PbBa₄O₅ (I4, tetragonal) by GGA-PBEsol -> bulk modulus 71 GPa
AlCuMg (I4mm, tetragonal) by PET-MAD-S 1.6 (machine-learned potential) -> bulk modulus 74 GPa